DFT results

Calculations on the added Co atom (originally bonded to 4 Cl) carrying 2 N2H4 on CoCl2 (10-14) with one CoCl2 unit added (lateral cell area of 1.49 nm²) with r2SCAN+rVV10 yield a Bader charge of the Co atom of 1.22 e, a Q_Bader(ligands, total) of 0.32 e, an outward displacement of the Co atom of 0.43 angstrom, a shortest Co–surface bond length of 2.40 angstrom and a number of surface atoms still bonded to the Co atom of 2.